Calculated properties

wurtzite AlN [P6$_3$mc], Ca$_\text{Al}$-H$_\text{i}$ associate, charge -1, spin 1/2, about Cs symmetry, nucleus: Al with 4 N at 1.88 to 1.90 Å, 4.02 Å from the atom with the most spin; DD-PBE0 on HSE06 geometries (remark: this charge is never the stable one; the isotropic part lacks core polarization); ²⁷Al isotropic hyperfine coupling constant: 24.1 MHz; axial part b of the aluminum-27 hyperfine interaction (A∥ = A$_{iso}$ + 2b): 2.21 MHz
α-Al2O3 [R-3c], C on O's site next to Zn on Al's site, charge 0, spin 1/2, about C1 symmetry, nucleus: Al with 5 O at 1.87 to 1.98 Å and 1 C at 1.94 Å, 1.94 Å from the atom with the most spin; DD-PBE0 on HSE06 geometries (remark: this charge is never the stable one; the isotropic part lacks core polarization); ²⁷Al isotropic hyperfine coupling constant: -39.2 MHz; axial part b of the aluminum-27 hyperfine interaction (A∥ = A$_{iso}$ + 2b): -0.52 MHz
Hf1 O2 [Pca2$_1$], Al$_\text{Hf}$-Vac$_\text{O}$ associate, charge 0, spin 1/2, on the O site with 4 Hf at a mean 2.18 Å, about C1 symmetry, nucleus: Al with 6 O at 1.91 to 2.12 Å, part of the defect, 3.77 Å from the atom with the most spin; DFT-HSE06 (remark: the electron may be partly the host's own; the isotropic part lacks core polarization); ²⁷Al isotropic hyperfine coupling constant: -0.76 MHz; axial part b of the aluminum-27 hyperfine interaction (A∥ = A$_{iso}$ + 2b): 0.39 MHz
anatase TiO2 [I41/amd], Al on Ti's site next to N on O's site, charge +1, spin 1/2, about Cs symmetry, nucleus: Al with 4 O at 1.77 to 1.89 Å and 1 N at 1.88 Å, part of the defect, 1.88 Å from the atom with the most spin; r²SCAN on HSE06 geometries (remark: the isotropic part lacks core polarization); ²⁷Al isotropic hyperfine coupling constant: -25.0 MHz; axial part b of the aluminum-27 hyperfine interaction (A∥ = A$_{iso}$ + 2b): 0.67 MHz